First-principles data

The Cd_K defect in KNbO3 (Amm2) (site fraction 1/6) was studied in DFT-r2SCAN (remark: doubtful: the result may have an error that comes from the set-up or the analysis), where its avg. dopant–NN distance (12 neighbors) equals 2.791 Å.
Within DFT-r2SCAN, the Zn_Nb defect (12-fold site) in Nb5Te4 (I4/m) (site fraction 1/25) (remark: doubtful: the cells may differ in a second way, such as a distortion that only some of them made, so their differences needn't come from the stated change) is found to have an avg. dopant–NN distance (12 neighbors) of 2.846 Å.
Within DFT-r2SCAN, the Pb_Mg defect in Mg3Y3Au2Al (P31m) (site fraction 1/9) is found to have an avg. dopant–NN distance (12 neighbors) of 3.265 Å and a lattice volume change on a per-atom basis of 0.247 %.
Ru substituting for Sr in cubic perovskite SrFeO3 (Pm-3m) (1 in 8) was studied in DFT-r2SCAN (remark: doubtful: the result may have an error that comes from the set-up or the analysis), where its avg. dopant–NN distance (12 neighbors) equals 2.548 Å.
Within DFT-r2SCAN, the Au_Co defect (next to 6 Co, 2 Pd and 4 Pt) in Co5Pt2Pd (I4/mmm) (site fraction 1/20) is found to have an avg. dopant–NN distance (12 neighbors) of 2.720 Å.
Cd substituting for In (next to 4 Ga and 8 In) in In6GaBi (P4/mmm) (1 in 24) was studied in DFT-PBEsol, where its avg. dopant–NN distance (12 neighbors) equals 3.212 Å and its lattice volume change on a per-atom basis equals -0.508 %.
Within DFT-r2SCAN, Lu substituting for Ba (site 1 of 2) in 4H-BaCrO3 (P63/mmc) (1 in 8) (remark: not the ground state; doubtful: the result may have an error that comes from the set-up or the analysis) is found to have an avg. dopant–NN distance (12 neighbors) of 2.834 Å.
The Cd_Al defect (12-fold site) in YRhAl5 (P4/mmm) (2.5% Cd substitution) was studied in DFT-r2SCAN (remark: doubtful: the k-mesh, or the interpolation on it, may be too coarse), where its avg. dopant–NN distance (12 neighbors) equals 3.036 Å.
The Gd_Sr defect in cubic SrTiO3 (Pm-3m) (site fraction 1/8) was studied in DFT-PBEsol (remark: doubtful: the cell's symmetry or starting geometry may have kept it from a lower structure), where its avg. dopant–NN distance (12 neighbors) equals 2.683 Å and its lattice volume change on a per-atom basis equals -0.398 %.
Within DFT-PBEsol, the Sc_Ba defect (site 2 of 3) in ordered Ba0.75Sr0.25RuO3 (Pm) (site fraction 1/6) (remark: doubtful: the result may have an error that comes from the set-up or the analysis) is found to have an avg. dopant–NN distance (12 neighbors) of 2.659 Å.
Sc substituting for Sr in Sr2ZnWO6 (I4/m) (1 in 6) was studied in DFT-r2SCAN (remark: doubtful: the cell's symmetry or starting geometry may have kept it from a lower structure), where its avg. dopant–NN distance (12 neighbors) equals 2.711 Å.
Within DFT-r2SCAN, the Sn_Bi defect in Pd9Al2Bi (P4/mmm) (site fraction 1/4) (remark: doubtful: the result may have an error that comes from the set-up or the analysis) is found to have an avg. dopant–NN distance (12 neighbors) of 2.824 Å.